Calculated properties

Task: estimate the r2SCAN (on a learned potential's structures, which DFT didn't relax again where its forces were small, with any size correction from that potential's own relaxations) result for MgIn2GeN4 [I-42m].
Answer: migration energy E_m of Cu_i along the easiest route 1.10 eV

Q: What does DFT-HSE06 give for Ca2Mg4P3Cl3 [P-3]?
A: The average volume per atom is 24.5 Å3/atom.

Q: What does DFT-r2SCAN give for Sc2ZrTlP2S2 [P63/mmc]?
A: The bulk elastic modulus is 79 GPa.

Task: estimate the the Bethe-Salpeter equation (on r2SCAN's bands) result for RbPaF6 [Cmme] (gap: G0W0).
Answer: Bethe-Salpeter binding energy E_b of the first singlet exciton 3.274 eV, energy of the first bright exciton relative to the lowest singlet exciton 386 meV, energy difference ΔE between the first non-dark singlet state and the lowest singlet state 241 meV, total oscillator strength per unit volume of the lowest-energy bright exciton 0.14 per nm³, f_osc (first bright exciton, optimal polarization) 0.4 per nm³ and singlet–triplet energy gap ΔE_ST 278.3 meV

Task: estimate the r2SCAN+rVV10 result for CuMgZnInTe4 [I-4].
Answer: ΔE_f -0.54 eV atom⁻¹

Task: estimate the r2SCAN+rVV10 result for Li2Mg3Al2Te2Se5 [P-3m1].
Answer: weighted surface energy of the Wulff shape 0.30 J m-2, percentage of total facet area from the dominant form in the equilibrium morphology 66 %, flatness of the Wulff construction 3.41, elongation of the Wulff shape 1, sphericity Ψ of the equilibrium particle shape 0.70 and energy of formation for a particle 5 nanometres in size -1.066 eV atom⁻¹

Q: What does DFT-HSE06 give for CsAlTe2 [C2/c]?
A: The computed minimum vertical gap between the valence and conduction bands is 2.87 eV.

Task: estimate the DFT-r2SCAN result for the (010) surface of TaNb5HgBi [Cmcm] (remark: on (010), O next to Hg, H to Hg and Nb).
Answer: kinetic barrier to dissociative adsorption of H2O gas with the r2SCAN meta-GGA 1.74 eV, E_a(H2O* dissociation, r2SCAN) 1.96 eV and r²SCAN transition state energy for dissociative chemisorption of H2O 1.74 eV

Task: estimate the r2SCAN+rVV10 result for Ac3BiS3(02-21) [R3c] (another termination) (remark: may be polar).
Answer: specific surface energy 0.96 J m-2

Q: What does DFT-HSE06 give for Zn3BeSe4 [P-43m]?
A: The computed minimum vertical gap between the valence and conduction bands is 2.99 eV and the bandgap calculated with spin–orbit coupling (SOC) is 2.85 eV.

Task: estimate the DFT-r2SCAN result for LaPb7 [Fm-3m].
Answer: shear modulus of elasticity 13 GPa and Young's modulus of elasticity 35 GPa

Task: estimate the DFT-r2SCAN result for MgAl2Si10O24 [P1].
Answer: energy above the convex hull of competing phases 85 meV/atom and atomisation energy per atom 6.33 eV atom⁻¹

Q: What does DFT-r2SCAN give for Zr3Be2PbSi2Bi [P3m1]?
A: The D_calc is 7.41 g/cc, the atomisation energy per atom is 4.89 eV atom⁻¹ and the total DOS at the Fermi energy is 0.346 per eV per atom.

Q: What does r2SCAN+rVV10 give for Ac2O3(0001) [P-3m1]?
A: The specific surface energy is 0.98 J m-2.

Q: What does DFT-HSE06 give for Ca7La16ZnSn8O48 [P-1]?
A: The magnetic moment per atom is 0.00 Bohr magnetons per atom.

Q: What does DFT-r2SCAN give for Ba2Sn3O8 [C2/m]?
A: The D_calc is 5.98 g/cc, the energy above the convex hull of competing phases is 46 meV/atom and the atomisation energy per atom is 5.09 eV atom⁻¹.